First-principles data

Al₆PdLa₂, film with its surfaces parallel to the (10-10) planes, slab thickness of about 10 Å, indexed in the ordered cell, Al atoms nearest the surface replaced with In | PBEsol | work function 3.35 eV